Relaxed structures from a DFT study of these cases:
- a 2-atom Fe cluster on bare ZrN(100)
- a single Fe adatom on bare ZrN(100)
- a 3-atom Fe cluster on bare ZrN(100)
- a 4-atom Fe cluster on bare ZrN(100)
- a 5-atom Fe cluster on bare ZrN(100)
- a 6-atom Fe cluster on bare ZrN(100)

They can include metastable forms and reference structures, such as a clean host or a free molecule. Learned potentials proposed many of the starting structures, and made any amorphous part.

A slab (Fe5N52Zr52, net moment 13.2 μB), relaxed in RPBE with the first 52 atoms held:
109
Lattice="11.6696 0 0 0 11.6696 0 0 0 25.4" pbc="T T F"
N 0 0 2
Zr 2.244 0.449 2
N 4.488 0.898 2
Zr 6.732 1.346 2
N 8.977 1.795 2
Zr 11.221 2.244 2
N 1.795 2.693 2
Zr 4.04 3.142 2
N 6.284 3.591 2
Zr 8.528 4.04 2
N 10.772 4.488 2
Zr 1.346 4.937 2
N 3.591 5.386 2
Zr 5.835 5.835 2
N 8.079 6.284 2
Zr 10.323 6.732 2
N 0.898 7.181 2
Zr 3.142 7.63 2
N 5.386 8.079 2
Zr 7.63 8.528 2
N 9.874 8.977 2
Zr 0.449 9.425 2
N 2.693 9.874 2
Zr 4.937 10.323 2
N 7.181 10.772 2
Zr 9.425 11.221 2
Zr 0 0 4.289
N 2.244 0.449 4.289
Zr 4.488 0.898 4.289
N 6.732 1.346 4.289
Zr 8.977 1.795 4.289
N 11.221 2.244 4.289
Zr 1.795 2.693 4.289
N 4.04 3.142 4.289
Zr 6.284 3.591 4.289
N 8.528 4.04 4.289
Zr 10.772 4.488 4.289
N 1.346 4.937 4.289
Zr 3.591 5.386 4.289
N 5.835 5.835 4.289
Zr 8.079 6.284 4.289
N 10.323 6.732 4.289
Zr 0.898 7.181 4.289
N 3.142 7.63 4.289
Zr 5.386 8.079 4.289
N 7.63 8.528 4.289
Zr 9.874 8.977 4.289
N 0.449 9.425 4.289
Zr 2.693 9.874 4.289
N 4.937 10.323 4.289
Zr 7.181 10.772 4.289
N 9.425 11.221 4.289
N -0.001 0.003 6.637
Zr 2.244 0.449 6.613
N 4.489 0.895 6.637
Zr 6.731 1.35 6.616
Zr 11.219 2.25 6.613
N 1.798 2.694 6.637
Zr 4.046 3.143 6.613
Zr 8.53 4.03 6.633
Zr 1.343 4.936 6.615
Zr 5.826 5.833 6.633
N 8.079 6.284 6.593
Zr 10.332 6.735 6.633
Zr 3.145 7.632 6.616
Zr 7.628 8.537 6.633
Zr 0.443 9.424 6.613
N 2.691 9.873 6.637
Zr 4.939 10.317 6.613
Zr 9.427 11.217 6.616
N 8.977 1.792 6.667
N 6.285 3.59 6.664
N 10.773 4.489 6.664
N 3.588 5.386 6.667
N 0.901 7.181 6.667
N 5.385 8.078 6.664
N 9.873 8.977 6.664
N 7.181 10.775 6.667
Zr 0.018 0.013 8.834
Zr 4.471 0.884 8.834
Zr 1.809 2.675 8.834
Zr 8.079 6.284 8.841
Zr 2.68 9.892 8.834
Zr 8.993 1.761 8.879
Zr 6.25 3.54 8.934
N 8.534 4.01 8.888
Zr 10.823 4.455 8.934
Zr 3.556 5.37 8.878
N 5.805 5.829 8.889
N 10.352 6.738 8.888
Zr 0.932 7.197 8.879
Zr 5.335 8.112 8.934
N 7.624 8.557 8.888
Zr 9.908 9.028 8.934
Zr 7.165 10.806 8.879
N 2.244 0.449 9.006
N 6.724 1.335 8.992
N 11.234 2.233 8.985
N 4.029 3.129 8.985
N 1.358 4.928 8.992
N 3.131 7.639 8.992
N 0.46 9.439 8.985
N 4.924 10.334 8.985
N 9.434 11.232 8.992
Fe 8.442 4.479 10.803
Fe 6.274 5.922 10.803
Fe 9.884 6.646 10.803
Fe 7.718 8.089 10.803
Fe 8.079 6.284 12.248

A slab (Fe6N52Zr52, net moment 18 μB), relaxed in r2SCAN+rVV10 with the first 52 atoms held:
110
Lattice="11.6696 0 0 0 11.6696 0 0 0 25.4" pbc="T T F"
N 0 0 2
Zr 2.244 0.449 2
N 4.488 0.898 2
Zr 6.732 1.346 2
N 8.977 1.795 2
Zr 11.221 2.244 2
N 1.795 2.693 2
Zr 4.04 3.142 2
N 6.284 3.591 2
Zr 8.528 4.04 2
N 10.772 4.488 2
Zr 1.346 4.937 2
N 3.591 5.386 2
Zr 5.835 5.835 2
N 8.079 6.284 2
Zr 10.323 6.732 2
N 0.898 7.181 2
Zr 3.142 7.63 2
N 5.386 8.079 2
Zr 7.63 8.528 2
N 9.874 8.977 2
Zr 0.449 9.425 2
N 2.693 9.874 2
Zr 4.937 10.323 2
N 7.181 10.772 2
Zr 9.425 11.221 2
Zr 0 0 4.289
N 2.244 0.449 4.289
Zr 4.488 0.898 4.289
N 6.732 1.346 4.289
Zr 8.977 1.795 4.289
N 11.221 2.244 4.289
Zr 1.795 2.693 4.289
N 4.04 3.142 4.289
Zr 6.284 3.591 4.289
N 8.528 4.04 4.289
Zr 10.772 4.488 4.289
N 1.346 4.937 4.289
Zr 3.591 5.386 4.289
N 5.835 5.835 4.289
Zr 8.079 6.284 4.289
N 10.323 6.732 4.289
Zr 0.898 7.181 4.289
N 3.142 7.63 4.289
Zr 5.386 8.079 4.289
N 7.63 8.528 4.289
Zr 9.874 8.977 4.289
N 0.449 9.425 4.289
Zr 2.693 9.874 4.289
N 4.937 10.323 4.289
Zr 7.181 10.772 4.289
N 9.425 11.221 4.289
Zr 2.244 0.449 6.57
N 4.487 0.899 6.615
Zr 6.734 1.349 6.571
N 8.979 1.8 6.602
Zr 11.221 2.252 6.566
Zr 4.032 3.144 6.559
N 6.279 3.595 6.643
Zr 8.522 4.043 6.569
N 10.77 4.492 6.616
Zr 1.342 4.945 6.601
N 3.588 5.379 6.617
Zr 5.833 5.84 6.636
Zr 10.325 6.728 6.636
N 0.901 7.188 6.617
Zr 3.147 7.622 6.601
N 5.388 8.075 6.616
Zr 7.636 8.524 6.569
N 9.879 8.972 6.644
Zr 0.456 9.423 6.559
Zr 4.937 10.315 6.565
N 7.179 10.767 6.602
Zr 9.424 11.218 6.571
N 0.002 11.668 6.615
N 1.794 2.696 6.651
N 8.079 6.284 6.671
N 2.694 9.871 6.651
Zr 11.663 0.004 8.775
Zr 4.495 0.894 8.775
Zr 8.966 1.772 8.766
N 4.042 3.086 8.826
Zr 6.296 3.551 8.827
N 1.335 4.929 8.764
N 3.153 7.639 8.764
Zr 9.861 9.016 8.829
N 0.447 9.482 8.825
Zr 7.191 10.795 8.767
N 2.244 0.449 8.928
N 6.727 1.344 8.92
N 11.199 2.22 8.872
Zr 1.785 2.647 8.865
N 8.512 4.007 8.87
Zr 10.723 4.409 8.856
Zr 3.582 5.277 8.906
N 5.832 5.821 8.894
Zr 8.079 6.283 8.886
N 10.327 6.746 8.89
Zr 0.907 7.29 8.905
Zr 5.435 8.158 8.857
N 7.646 8.56 8.869
Zr 2.703 9.921 8.864
N 4.959 10.348 8.872
N 9.431 11.223 8.92
Fe 1.206 5.117 10.674
Fe 3.281 7.451 10.674
Fe 5.429 6.181 10.807
Fe 10.725 6.398 10.805
Fe 3.277 5.398 11.768
Fe 1.205 7.17 11.767

A slab (Fe6N52Zr52, net moment 18.5 μB), relaxed in r2SCAN+rVV10 with the first 52 atoms held:
110
Lattice="11.6696 0 0 0 11.6696 0 0 0 25.4" pbc="T T F"
N 0 0 2
Zr 2.244 0.449 2
N 4.488 0.898 2
Zr 6.732 1.346 2
N 8.977 1.795 2
Zr 11.221 2.244 2
N 1.795 2.693 2
Zr 4.04 3.142 2
N 6.284 3.591 2
Zr 8.528 4.04 2
N 10.772 4.488 2
Zr 1.346 4.937 2
N 3.591 5.386 2
Zr 5.835 5.835 2
N 8.079 6.284 2
Zr 10.323 6.732 2
N 0.898 7.181 2
Zr 3.142 7.63 2
N 5.386 8.079 2
Zr 7.63 8.528 2
N 9.874 8.977 2
Zr 0.449 9.425 2
N 2.693 9.874 2
Zr 4.937 10.323 2
N 7.181 10.772 2
Zr 9.425 11.221 2
Zr 0 0 4.289
N 2.244 0.449 4.289
Zr 4.488 0.898 4.289
N 6.732 1.346 4.289
Zr 8.977 1.795 4.289
N 11.221 2.244 4.289
Zr 1.795 2.693 4.289
N 4.04 3.142 4.289
Zr 6.284 3.591 4.289
N 8.528 4.04 4.289
Zr 10.772 4.488 4.289
N 1.346 4.937 4.289
Zr 3.591 5.386 4.289
N 5.835 5.835 4.289
Zr 8.079 6.284 4.289
N 10.323 6.732 4.289
Zr 0.898 7.181 4.289
N 3.142 7.63 4.289
Zr 5.386 8.079 4.289
N 7.63 8.528 4.289
Zr 9.874 8.977 4.289
N 0.449 9.425 4.289
Zr 2.693 9.874 4.289
N 4.937 10.323 4.289
Zr 7.181 10.772 4.289
N 9.425 11.221 4.289
N 0.897 7.18 6.537
N 0.003 -0.001 6.63
Zr 2.244 0.442 6.575
N 4.489 0.898 6.615
Zr 6.737 1.355 6.574
N 8.979 1.802 6.611
Zr 11.218 2.248 6.578
N 1.797 2.693 6.64
Zr 4.04 3.147 6.559
N 6.282 3.6 6.643
Zr 8.523 4.048 6.576
N 10.769 4.491 6.639
Zr 1.343 4.931 6.585
N 3.592 5.379 6.607
Zr 5.837 5.841 6.624
Zr 10.306 6.732 6.607
Zr 3.158 7.632 6.582
N 5.393 8.08 6.632
Zr 7.634 8.525 6.574
N 9.874 8.976 6.645
Zr 0.451 9.43 6.596
N 2.693 9.873 6.64
Zr 4.935 10.316 6.569
N 7.183 10.769 6.614
Zr 9.433 11.217 6.576
N 8.072 6.286 6.673
N 3.168 7.633 8.746
Zr 11.659 0.035 8.801
Zr 4.498 0.902 8.776
Zr 8.971 1.788 8.778
Zr 1.802 2.652 8.818
N 4.041 3.091 8.832
Zr 6.291 3.55 8.837
N 1.339 4.911 8.827
N 5.823 5.826 8.848
N 10.299 6.724 8.816
Zr 0.91 7.188 8.762
Zr 7.186 10.799 8.775
N 2.251 0.454 8.92
N 6.732 1.351 8.924
N 11.211 2.241 8.917
N 8.527 4.026 8.88
Zr 10.748 4.445 8.886
Zr 3.585 5.309 8.905
Zr 8.063 6.294 8.901
Zr 5.402 8.143 8.887
N 7.638 8.571 8.859
Zr 9.857 9.011 8.896
N 0.455 9.463 8.882
Zr 2.712 9.924 8.885
N 4.951 10.354 8.883
N 9.424 11.23 8.914
Fe 10.732 6.791 10.749
Fe 2.962 7.521 10.668
Fe 1.292 5.579 10.75
Fe 5.611 6.112 10.757
Fe 0.631 8.695 10.81
Fe 3.557 5.531 11.702

A slab (Fe6N52Zr52, net moment 17.1 μB), relaxed in r2SCAN+rVV10 with the first 52 atoms held:
110
Lattice="11.6696 0 0 0 11.6696 0 0 0 25.4" pbc="T T F"
N 0 0 2
Zr 2.244 0.449 2
N 4.488 0.898 2
Zr 6.732 1.346 2
N 8.977 1.795 2
Zr 11.221 2.244 2
N 1.795 2.693 2
Zr 4.04 3.142 2
N 6.284 3.591 2
Zr 8.528 4.04 2
N 10.772 4.488 2
Zr 1.346 4.937 2
N 3.591 5.386 2
Zr 5.835 5.835 2
N 8.079 6.284 2
Zr 10.323 6.732 2
N 0.898 7.181 2
Zr 3.142 7.63 2
N 5.386 8.079 2
Zr 7.63 8.528 2
N 9.874 8.977 2
Zr 0.449 9.425 2
N 2.693 9.874 2
Zr 4.937 10.323 2
N 7.181 10.772 2
Zr 9.425 11.221 2
Zr 0 0 4.289
N 2.244 0.449 4.289
Zr 4.488 0.898 4.289
N 6.732 1.346 4.289
Zr 8.977 1.795 4.289
N 11.221 2.244 4.289
Zr 1.795 2.693 4.289
N 4.04 3.142 4.289
Zr 6.284 3.591 4.289
N 8.528 4.04 4.289
Zr 10.772 4.488 4.289
N 1.346 4.937 4.289
Zr 3.591 5.386 4.289
N 5.835 5.835 4.289
Zr 8.079 6.284 4.289
N 10.323 6.732 4.289
Zr 0.898 7.181 4.289
N 3.142 7.63 4.289
Zr 5.386 8.079 4.289
N 7.63 8.528 4.289
Zr 9.874 8.977 4.289
N 0.449 9.425 4.289
Zr 2.693 9.874 4.289
N 4.937 10.323 4.289
Zr 7.181 10.772 4.289
N 9.425 11.221 4.289
Zr 2.252 0.448 6.556
N 4.482 0.901 6.614
Zr 6.729 1.35 6.601
N 8.977 1.795 6.62
Zr 11.215 2.252 6.569
N 1.797 2.691 6.646
Zr 4.042 3.143 6.604
N 6.28 3.602 6.609
Zr 8.527 4.033 6.619
N 10.766 4.483 6.65
Zr 1.344 4.936 6.576
N 3.591 5.385 6.648
Zr 5.834 5.839 6.56
N 8.079 6.283 6.644
Zr 10.328 6.72 6.573
N 0.899 7.172 6.609
Zr 3.138 7.632 6.576
N 5.387 8.085 6.648
Zr 7.633 8.531 6.574
N 9.878 8.975 6.606
Zr 0.459 9.413 6.574
N 2.701 9.877 6.638
Zr 4.941 10.334 6.621
N 7.18 10.773 6.618
Zr 9.415 11.225 6.566
N 0.004 11.668 6.612
N 2.195 0.429 8.811
N 6.743 1.345 8.75
N 4.029 3.151 8.78
N 8.531 4.045 8.847
N 5.824 5.897 8.82
Zr 8.084 6.329 8.832
Zr 0.894 7.18 8.776
Zr 5.39 8.064 8.826
Zr 9.901 8.967 8.769
Zr 2.655 9.862 8.828
Zr 0.009 11.65 8.766
Zr 4.417 0.884 8.908
Zr 9.033 1.746 8.867
N 11.25 2.218 8.883
Zr 1.762 2.681 8.854
Zr 6.265 3.673 8.895
Zr 10.792 4.496 8.856
N 1.324 4.948 8.887
Zr 3.573 5.424 8.861
N 10.336 6.735 8.893
N 3.138 7.627 8.91
N 7.66 8.515 8.897
N 0.454 9.418 8.922
N 4.933 10.323 8.861
Zr 7.25 10.738 8.863
N 9.46 11.193 8.881
Fe 6.698 1.4 10.655
Fe 4.104 3.063 10.689
Fe 8.391 3.658 10.722
Fe 5.232 10.696 10.756
Fe 6.216 3.403 11.699
Fe 4.723 1.056 11.794

A slab (Fe6N52Zr52, net moment 17.3 μB), relaxed in r2SCAN+rVV10 with the first 52 atoms held:
110
Lattice="11.6696 0 0 0 11.6696 0 0 0 25.4" pbc="T T F"
N 0 0 2
Zr 2.244 0.449 2
N 4.488 0.898 2
Zr 6.732 1.346 2
N 8.977 1.795 2
Zr 11.221 2.244 2
N 1.795 2.693 2
Zr 4.04 3.142 2
N 6.284 3.591 2
Zr 8.528 4.04 2
N 10.772 4.488 2
Zr 1.346 4.937 2
N 3.591 5.386 2
Zr 5.835 5.835 2
N 8.079 6.284 2
Zr 10.323 6.732 2
N 0.898 7.181 2
Zr 3.142 7.63 2
N 5.386 8.079 2
Zr 7.63 8.528 2
N 9.874 8.977 2
Zr 0.449 9.425 2
N 2.693 9.874 2
Zr 4.937 10.323 2
N 7.181 10.772 2
Zr 9.425 11.221 2
Zr 0 0 4.289
N 2.244 0.449 4.289
Zr 4.488 0.898 4.289
N 6.732 1.346 4.289
Zr 8.977 1.795 4.289
N 11.221 2.244 4.289
Zr 1.795 2.693 4.289
N 4.04 3.142 4.289
Zr 6.284 3.591 4.289
N 8.528 4.04 4.289
Zr 10.772 4.488 4.289
N 1.346 4.937 4.289
Zr 3.591 5.386 4.289
N 5.835 5.835 4.289
Zr 8.079 6.284 4.289
N 10.323 6.732 4.289
Zr 0.898 7.181 4.289
N 3.142 7.63 4.289
Zr 5.386 8.079 4.289
N 7.63 8.528 4.289
Zr 9.874 8.977 4.289
N 0.449 9.425 4.289
Zr 2.693 9.874 4.289
N 4.937 10.323 4.289
Zr 7.181 10.772 4.289
N 9.425 11.221 4.289
N 0 -0.001 6.615
Zr 2.244 0.449 6.568
N 4.489 0.898 6.615
Zr 6.734 1.352 6.572
N 8.981 1.8 6.603
Zr 11.223 2.256 6.561
Zr 4.029 3.147 6.555
N 6.277 3.593 6.648
Zr 8.523 4.048 6.565
N 10.768 4.492 6.62
Zr 1.344 4.947 6.6
N 3.589 5.378 6.623
Zr 5.833 5.841 6.641
Zr 10.325 6.726 6.64
N 0.899 7.189 6.623
Zr 3.145 7.62 6.6
N 5.39 8.076 6.62
Zr 7.635 8.52 6.565
N 9.88 8.975 6.648
Zr 0.459 9.42 6.555
Zr 4.935 10.311 6.561
N 7.177 10.767 6.603
Zr 9.424 11.216 6.572
N 1.792 2.694 6.661
N 8.079 6.284 6.674
N 2.696 9.874 6.661
Zr 11.661 0.004 8.778
Zr 4.497 0.893 8.778
Zr 8.964 1.768 8.771
N 4.041 3.088 8.822
Zr 6.3 3.549 8.834
N 1.336 4.931 8.76
N 3.152 7.637 8.76
Zr 9.858 9.018 8.836
N 0.448 9.48 8.821
Zr 7.194 10.799 8.771
N 2.244 0.449 8.94
N 6.724 1.346 8.937
N 11.2 2.22 8.871
Zr 1.783 2.644 8.88
N 8.512 4.008 8.87
Zr 10.72 4.409 8.867
Zr 3.584 5.272 8.917
N 5.828 5.82 8.904
Zr 8.079 6.283 8.897
N 10.33 6.747 8.902
Zr 0.904 7.295 8.916
Zr 5.438 8.158 8.867
N 7.646 8.559 8.87
Zr 2.704 9.924 8.88
N 4.958 10.347 8.871
N 9.433 11.221 8.937
Fe 1.203 5.121 10.668
Fe 3.284 7.447 10.668
Fe 5.427 6.2 10.815
Fe 10.729 6.373 10.814
Fe 3.257 5.387 11.768
Fe 1.227 7.181 11.767

A slab (Fe6N52Zr52, net moment 15.8 μB), relaxed in r2SCAN+rVV10 with the first 52 atoms held:
110
Lattice="11.6696 0 0 0 11.6696 0 0 0 25.4" pbc="T T F"
N 0 0 2
Zr 2.244 0.449 2
N 4.488 0.898 2
Zr 6.732 1.346 2
N 8.977 1.795 2
Zr 11.221 2.244 2
N 1.795 2.693 2
Zr 4.04 3.142 2
N 6.284 3.591 2
Zr 8.528 4.04 2
N 10.772 4.488 2
Zr 1.346 4.937 2
N 3.591 5.386 2
Zr 5.835 5.835 2
N 8.079 6.284 2
Zr 10.323 6.732 2
N 0.898 7.181 2
Zr 3.142 7.63 2
N 5.386 8.079 2
Zr 7.63 8.528 2
N 9.874 8.977 2
Zr 0.449 9.425 2
N 2.693 9.874 2
Zr 4.937 10.323 2
N 7.181 10.772 2
Zr 9.425 11.221 2
Zr 0 0 4.289
N 2.244 0.449 4.289
Zr 4.488 0.898 4.289
N 6.732 1.346 4.289
Zr 8.977 1.795 4.289
N 11.221 2.244 4.289
Zr 1.795 2.693 4.289
N 4.04 3.142 4.289
Zr 6.284 3.591 4.289
N 8.528 4.04 4.289
Zr 10.772 4.488 4.289
N 1.346 4.937 4.289
Zr 3.591 5.386 4.289
N 5.835 5.835 4.289
Zr 8.079 6.284 4.289
N 10.323 6.732 4.289
Zr 0.898 7.181 4.289
N 3.142 7.63 4.289
Zr 5.386 8.079 4.289
N 7.63 8.528 4.289
Zr 9.874 8.977 4.289
N 0.449 9.425 4.289
Zr 2.693 9.874 4.289
N 4.937 10.323 4.289
Zr 7.181 10.772 4.289
N 9.425 11.221 4.289
N 11.667 0.002 6.644
Zr 2.234 0.446 6.571
N 4.485 0.893 6.609
Zr 6.736 1.338 6.567
Zr 11.218 2.244 6.573
N 1.789 2.699 6.612
Zr 4.037 3.143 6.572
N 6.287 3.591 6.62
Zr 8.53 4.048 6.569
Zr 1.335 4.946 6.566
N 3.594 5.388 6.617
Zr 5.849 5.843 6.563
N 8.076 6.275 6.637
Zr 10.319 6.721 6.593
N 0.898 7.183 6.633
Zr 3.143 7.631 6.572
Zr 7.622 8.519 6.594
N 9.874 8.975 6.566
Zr 0.453 9.426 6.603
N 2.696 9.874 6.644
Zr 4.943 10.317 6.572
N 7.181 10.769 6.63
Zr 9.426 11.225 6.601
N 8.976 1.799 6.655
N 10.769 4.486 6.663
N 5.385 8.076 6.661
Zr 4.469 0.918 8.775
Zr 8.965 1.824 8.843
Zr 1.815 2.709 8.778
Zr 6.259 3.567 8.782
Zr 3.602 5.366 8.777
N 10.306 6.71 8.773
N 7.614 8.503 8.773
Zr 9.864 8.963 8.805
N 0.485 9.418 8.834
Zr 2.728 9.893 8.827
N 9.404 11.247 8.821
Zr 0.039 0.058 8.896
N 2.254 0.466 8.9
N 6.715 1.363 8.897
N 11.232 2.265 8.902
N 4.037 3.145 8.933
N 8.514 4.008 8.867
Zr 10.785 4.472 8.886
N 1.367 4.926 8.88
N 5.809 5.809 8.852
Zr 0.961 7.154 8.886
N 3.165 7.62 8.913
Zr 5.367 8.064 8.884
N 4.92 10.34 8.892
Zr 7.127 10.821 8.884
Zr 8.037 6.218 8.969
Fe 10.366 6.97 10.668
Fe 7.822 8.652 10.67
Fe 11.646 9.349 10.694
Fe 9.514 10.773 10.678
Fe 8.315 6.634 11.741
Fe 9.716 8.751 12.054

A slab (Fe6N52Zr52, net moment 14.5 μB), relaxed in RPBE with the first 52 atoms held:
110
Lattice="11.6696 0 0 0 11.6696 0 0 0 25.4" pbc="T T F"
N 0 0 2
Zr 2.244 0.449 2
N 4.488 0.898 2
Zr 6.732 1.346 2
N 8.977 1.795 2
Zr 11.221 2.244 2
N 1.795 2.693 2
Zr 4.04 3.142 2
N 6.284 3.591 2
Zr 8.528 4.04 2
N 10.772 4.488 2
Zr 1.346 4.937 2
N 3.591 5.386 2
Zr 5.835 5.835 2
N 8.079 6.284 2
Zr 10.323 6.732 2
N 0.898 7.181 2
Zr 3.142 7.63 2
N 5.386 8.079 2
Zr 7.63 8.528 2
N 9.874 8.977 2
Zr 0.449 9.425 2
N 2.693 9.874 2
Zr 4.937 10.323 2
N 7.181 10.772 2
Zr 9.425 11.221 2
Zr 0 0 4.289
N 2.244 0.449 4.289
Zr 4.488 0.898 4.289
N 6.732 1.346 4.289
Zr 8.977 1.795 4.289
N 11.221 2.244 4.289
Zr 1.795 2.693 4.289
N 4.04 3.142 4.289
Zr 6.284 3.591 4.289
N 8.528 4.04 4.289
Zr 10.772 4.488 4.289
N 1.346 4.937 4.289
Zr 3.591 5.386 4.289
N 5.835 5.835 4.289
Zr 8.079 6.284 4.289
N 10.323 6.732 4.289
Zr 0.898 7.181 4.289
N 3.142 7.63 4.289
Zr 5.386 8.079 4.289
N 7.63 8.528 4.289
Zr 9.874 8.977 4.289
N 0.449 9.425 4.289
Zr 2.693 9.874 4.289
N 4.937 10.323 4.289
Zr 7.181 10.772 4.289
N 9.425 11.221 4.289
N 0 0.001 6.639
Zr 2.244 0.449 6.606
N 4.488 0.896 6.639
Zr 6.734 1.348 6.614
N 8.979 1.799 6.631
Zr 11.222 2.255 6.601
Zr 4.034 3.143 6.59
Zr 8.529 4.046 6.613
Zr 1.341 4.943 6.636
N 3.591 5.378 6.641
N 0.897 7.189 6.64
Zr 3.147 7.624 6.636
Zr 7.629 8.521 6.613
Zr 0.454 9.424 6.59
Zr 4.936 10.312 6.601
N 7.179 10.768 6.631
Zr 9.424 11.219 6.613
N 1.795 2.691 6.681
N 6.281 3.592 6.667
N 10.767 4.49 6.661
Zr 5.83 5.842 6.679
N 8.079 6.284 6.697
Zr 10.328 6.726 6.679
N 5.391 8.077 6.661
N 9.877 8.975 6.667
N 2.694 9.876 6.681
Zr 11.657 0.006 8.828
Zr 4.5 0.892 8.828
Zr 8.966 1.772 8.829
N 1.345 4.904 8.816
N 3.144 7.663 8.816
Zr 7.192 10.796 8.829
Zr 1.79 2.635 8.919
N 4.042 3.087 8.9
Zr 6.302 3.544 8.876
Zr 10.735 4.413 8.937
Zr 3.59 5.277 8.95
Zr 8.079 6.284 8.924
Zr 0.898 7.29 8.95
Zr 5.423 8.155 8.937
Zr 9.856 9.024 8.876
N 0.447 9.48 8.9
Zr 2.698 9.933 8.919
N 2.244 0.449 9.02
N 6.729 1.342 9.014
N 11.204 2.226 8.959
N 8.518 4.014 8.973
N 5.846 5.817 9.009
N 10.312 6.75 9.009
N 7.64 8.553 8.973
N 4.953 10.341 8.959
N 9.43 11.225 9.014
Fe 1.282 5.219 10.673
Fe 3.206 7.349 10.674
Fe 5.284 6.136 10.88
Fe 10.874 6.433 10.88
Fe 3.204 5.371 11.973
Fe 1.284 7.195 11.975

A slab (Fe6N52Zr52, net moment 14.9 μB), relaxed in RPBE with the first 52 atoms held:
110
Lattice="11.6696 0 0 0 11.6696 0 0 0 25.4" pbc="T T F"
N 0 0 2
Zr 2.244 0.449 2
N 4.488 0.898 2
Zr 6.732 1.346 2
N 8.977 1.795 2
Zr 11.221 2.244 2
N 1.795 2.693 2
Zr 4.04 3.142 2
N 6.284 3.591 2
Zr 8.528 4.04 2
N 10.772 4.488 2
Zr 1.346 4.937 2
N 3.591 5.386 2
Zr 5.835 5.835 2
N 8.079 6.284 2
Zr 10.323 6.732 2
N 0.898 7.181 2
Zr 3.142 7.63 2
N 5.386 8.079 2
Zr 7.63 8.528 2
N 9.874 8.977 2
Zr 0.449 9.425 2
N 2.693 9.874 2
Zr 4.937 10.323 2
N 7.181 10.772 2
Zr 9.425 11.221 2
Zr 0 0 4.289
N 2.244 0.449 4.289
Zr 4.488 0.898 4.289
N 6.732 1.346 4.289
Zr 8.977 1.795 4.289
N 11.221 2.244 4.289
Zr 1.795 2.693 4.289
N 4.04 3.142 4.289
Zr 6.284 3.591 4.289
N 8.528 4.04 4.289
Zr 10.772 4.488 4.289
N 1.346 4.937 4.289
Zr 3.591 5.386 4.289
N 5.835 5.835 4.289
Zr 8.079 6.284 4.289
N 10.323 6.732 4.289
Zr 0.898 7.181 4.289
N 3.142 7.63 4.289
Zr 5.386 8.079 4.289
N 7.63 8.528 4.289
Zr 9.874 8.977 4.289
N 0.449 9.425 4.289
Zr 2.693 9.874 4.289
N 4.937 10.323 4.289
Zr 7.181 10.772 4.289
N 9.425 11.221 4.289
Zr 2.237 0.448 6.614
N 4.485 0.894 6.636
Zr 6.732 1.34 6.609
Zr 11.222 2.242 6.615
N 1.792 2.698 6.637
Zr 4.037 3.142 6.612
N 6.285 3.59 6.642
Zr 8.525 4.049 6.611
Zr 1.34 4.945 6.611
N 3.595 5.387 6.641
Zr 5.847 5.839 6.607
Zr 10.322 6.721 6.627
Zr 3.142 7.628 6.61
Zr 7.62 8.521 6.627
N 9.873 8.976 6.588
Zr 0.458 9.427 6.641
Zr 4.944 10.321 6.616
Zr 9.424 11.228 6.64
N -0.001 0.001 6.668
N 8.975 1.802 6.668
N 10.769 4.484 6.689
N 8.077 6.277 6.673
N 0.899 7.183 6.666
N 5.384 8.076 6.689
N 2.699 9.874 6.666
N 7.181 10.77 6.664
Zr 4.472 0.917 8.833
Zr 1.813 2.709 8.835
Zr 6.259 3.57 8.834
Zr 3.601 5.366 8.832
N 10.319 6.708 8.828
N 7.61 8.513 8.83
Zr 9.868 8.967 8.831
Zr 0.037 0.056 8.934
Zr 8.96 1.826 8.869
Zr 10.784 4.468 8.923
N 5.815 5.812 8.949
Zr 0.956 7.148 8.942
Zr 5.366 8.061 8.923
N 0.487 9.43 8.924
Zr 2.729 9.89 8.872
Zr 7.125 10.812 8.941
N 9.415 11.256 8.924
N 2.254 0.462 8.99
N 6.719 1.357 8.99
N 11.227 2.261 8.997
N 4.036 3.143 9.008
N 8.515 4.016 8.956
N 1.362 4.926 8.974
Zr 8.043 6.226 9.026
N 3.16 7.622 8.995
N 4.923 10.335 8.979
Fe 10.295 7.051 10.722
Fe 7.937 8.621 10.726
Fe 11.611 9.312 10.795
Fe 9.511 10.705 10.796
Fe 8.38 6.726 11.983
Fe 9.769 8.812 12.281
